Computed values

Crystal & Case & Functional & Remark & Energy difference between substitutional B and the most stable state of B there [eV] \\
\hline
B diffusion along the coincidence interface of Rh(111) with O-terminated α-quartz SiO2(0001) & matched at 13:4 surface cells, rotated by 13.9°, SiO2 strained by -1.5% and -1.5% & DFT-PBEsol & the same calculation in r2SCAN missed its lab check; an idealized interface & 0.00 \\